Q: What does PBEsol give for AgCo [#166] (-0.8% biaxial strain in the (0001) plane)?
A: The lattice parameter a is 2.650 angstrom, the unit-cell edge length c is 13.40 angstrom, the mass density is 10.20 g/cc, the ⟨dNN⟩ is 2.650 angstrom, the shortest center-to-vertex distance in the Co coordination polyhedron is 2.650 angstrom and the longest Co bond length in the first coordination shell is 2.706 angstrom.

Q: What does mTASK give for ZnSrGe₂O₆ [#148] (remark: doubtful)?
A: The directionally averaged hole effective mass (harmonic mean) is 2.303 mₑ.

Task: estimate the PBEsol result for ordered Ga₀.₂₅Al₀.₇₅As [#160] (-3% biaxial strain in the (0001) plane).
Answer: lattice parameter a 3.894 angstrom, unit-cell edge length c 39.97 angstrom, mass density 4.274 g/cc, ⟨dNN⟩ 2.414 angstrom, shortest center-to-vertex distance in the Ga coordination polyhedron 2.412 angstrom and longest Ga bond length in the first coordination shell 2.442 angstrom

Q: What does SevenNet-l3i5 (machine-learned potential) give for Pb₃P₂Se₆ [#147]?
A: The mean atomic volume is 29.7 A^3/atom.

Q: What does HSE06+D3(BJ) give for C₂H₇ClN₄O₅ [#14] (at 4 GPa)?
A: The calculated minimum direct band gap is 6.576 eV.

Task: estimate the MVS result for InAu₂Sb₂ [#194] (on the lattice of Au2InBi2).
Answer: calculated E_gap 0.00 eV

Task: estimate the PBEsol+DMFT result for AgRuF₆ [#163].
Answer: calculated E_gap 1.49 eV

Task: estimate the TM result for PtPd₄Se [#12].
Answer: N(E) within ~0.2 eV of EF 0.755 states/eV per atom

Task: estimate the SG4 result for Al5GaPN2Sb3 [Cm].
Answer: formation enthalpy -0.16 eV atom⁻¹

Q: What does HSE12 give for Cu₄Si [#87] (+1% uniaxial strain along [110], other dimensions held)?
A: The calculated E_gap is 0.00 eV.

Q: What does PBEsol give for pyrite-type GeN₂ [#205] (-1% uniaxial strain along [111]) (remark: doubtful)?
A: The effective mass of electrons is 0.51 mₑ.

Q: What does HSE06+D3 give for tetragonal CHN (remark: doubtful: two programs disagree under rVV10)?
A: The mean atomic volume is 13.9 A^3/atom.

Q: What does WC give for SnHg₅Se₅Te [#25]?
A: The calculated E_gap is 0.00 eV.

Task: estimate the HSE06 result for RhTlCs₂Cl₆ [#225].
Answer: formation enthalpy -1.44 eV atom⁻¹

Task: estimate the PBEsol result for Ag₂Rh₄HfSi [#123] (on the lattice of HfRh4Zn2Si).
Answer: stiffness matrix element C33 317.2 GPa, stiffness matrix element C44 124.6 GPa, Poisson's ratio from the Hill-averaged bulk and shear moduli 0.398, isotropic aggregate VP 5.461 km/s, shear sound speed (polycrystalline) 2.245 km/s and Debye characteristic temperature from elastic data 315.8 K

Q: What does TASK give for SiS₂ [#122] (at 6 GPa)?
A: The calculated E_gap is 3.42 eV.